rMS-RPBEl run on Nb1 W2 (Cmcm) finished: electronic DOS in a window of about ±0.2 eV centered on the Fermi energy = 0.413 states/eV per atom
MS-B86bl run on Au2In2Sb (P-3m1), -4.5% uniaxial strain along [11-20], other dimensions held finished: electronic DOS in a window of about ±0.2 eV centered on the Fermi energy = 0.359 states/eV per atom
r²SCAN run on Ge4 Sn1 (Imma), (100)-plane biaxial strain: +2.4%, cell clamped out of plane finished: calculated band-gap energy = 0.00 eV
r²SCAN run on LaY2Rh3C6 (C2) finished: atomic volume = 13.9 Å³ per atom